Q: What does r²SCAN give for CaYZnAl (P4mm)?
A: The reflectance at 450 nm is 57 %, the reflectance at 550 nm is 55 %, the reflectance at 633 nm is 52 % and the reflectance at 650 nm is 51 %.

Q: What does r²SCAN give for Sc2IrPtAl4 (Amm2)?
A: The reflectance at 450 nm is 45 %, the reflectance at 550 nm is 53 %, the reflectance at 633 nm is 55 % and the reflectance at 650 nm is 56 %.

Q: What does r²SCAN give for Ta4Cr (I4/m)?
A: The reflectance at 450 nm is 53 %, the reflectance at 550 nm is 51 %, the reflectance at 633 nm is 53 % and the reflectance at 650 nm is 54 %.

Task: estimate the r²SCAN result for WMoRuRh (Pmmm).
Answer: reflectance at 450 nm 62 %, reflectance at 550 nm 63 %, reflectance at 633 nm 65 % and reflectance at 650 nm 65 %

Q: What does r2SCAN+rVV10 give for ordered Y2Sn0.5Ge0.5Te (I-4m2)?
A: The reflectance at 450 nm is 37 %, the reflectance at 550 nm is 38 %, the reflectance at 633 nm is 38 % and the reflectance at 650 nm is 38 %.

Task: estimate the r²SCAN result for HfTiZn2In (Amm2).
Answer: reflectance at 450 nm 48 %, reflectance at 550 nm 52 %, reflectance at 633 nm 54 % and reflectance at 650 nm 54 %

Task: estimate the r²SCAN result for Y2Sc2Sn2N (I4/mmm).
Answer: reflectance at 450 nm 35 %, reflectance at 550 nm 48 %, reflectance at 633 nm 47 % and reflectance at 650 nm 47 %

Q: What does r²SCAN give for Ba6Mg5Zn (Cmmm)?
A: The reflectance at 450 nm is 49 %, the reflectance at 550 nm is 57 %, the reflectance at 633 nm is 50 % and the reflectance at 650 nm is 49 %.